First-principles data

CsAgCo2Cl8 (P1, #1) by r2SCAN+U+rVV10 => spacing between the uppermost valence band and the next one of like spin 0.00 eV
C32H20Cl4Cu2N2O8 (C2/m, #12) by r2SCAN+rVV10 => spacing between the uppermost valence band and the next one of like spin 0.48 eV
NiTiF6 (Fm-3m) by r2SCAN+U => spacing between the uppermost valence band and the next one of like spin 0.00 eV
Al2TiI4Br4 (C2/m, #12) by r2SCAN+U+rVV10 => spacing between the uppermost valence band and the next one of like spin 0.08 eV
RbMnI3 (P-1) by r2SCAN+U+rVV10 => spacing between the uppermost valence band and the next one of like spin 0.01 eV
Tl2MnCrF6 (I4/mmm) by r2SCAN+U => spacing between the uppermost valence band and the next one of like spin 0.87 eV
MgCoP2O7 (P-1, #2) by r2SCAN+U => spacing between the uppermost valence band and the next one of like spin 0.11 eV
K2MgMnF6 (P4/mmm, #123) by r2SCAN+U => spacing between the uppermost valence band and the next one of like spin 0.08 eV